DFT results

PET-MAD-S 1.6 (machine-learned potential) gives tetragonal KTlH<sub>2</sub>F<sub>4</sub> (I422, #97) an E<sub>f</sub> of -2.1 eV/atom.

r2SCAN predicts that monoclinic Cd<sub>2</sub>BN<sub>2</sub>Cl (C2/c, #15) has an E<sub>f</sub> of -0.6 eV/atom.

PBEsol predicts that triclinic La<sub>5</sub>YSc<sub>2</sub>O<sub>12</sub> (P1, #1) has an E<sub>f</sub> of -3.5 eV/atom.

mBEEF predicts that La2RhC (Immm) (remark: doubtful: it includes the strain energy of another functional's geometry) has an E<sub>f</sub> of -0.4 eV/atom.

rSCAN predicts that cubic W<sub>3</sub>Ga (Pm-3n, #223) has an E<sub>f</sub> of 0.0 eV/atom.

r2SCAN predicts that tetragonal Hf<sub>4</sub>PtZn (P4/mmm, #123) has an E<sub>f</sub> of -0.5 eV/atom.

PET-OMat-S (machine-learned potential) gives tetragonal BeZn<sub>3</sub>S<sub>4</sub> (I-42m, #121) an E<sub>f</sub> of -0.9 eV/atom.

optB88-vdW predicts that orthorhombic Pb<sub>2</sub>GeSeTe<sub>2</sub> (Imm2, #44) (remark: doubtful: it includes the strain energy of another functional's geometry) has an E<sub>f</sub> of -0.4 eV/atom.